DFT results

| crystal | system | theory | remark | effective correlation energy U [eV] |
|---|---|---|---|---|
| N_O defect in amorphous InGaZnO$_4$ | at an O site originally bonded to Ga at 1.83 Å, In at 2.11 Å, In at 2.18 Å, In at 2.27 Å | r2SCAN meta-GGA | a learned potential made the glass; not checked against measurements, and a related check on crystals missed; a single hole may be bound too weakly; one site in one model | -0.25 |